{"formula": "V3O2F4", "sg": "Pmn21", "xc": "RPBE", "net magnetization [Bohr magnetons per atom]": 0.78}
{"formula": "FeCoB", "sg": "Amm2", "case": "-1.5% uniaxial strain along [100]", "xc": "GGA-PBE", "net magnetization [Bohr magnetons per atom]": 0.95}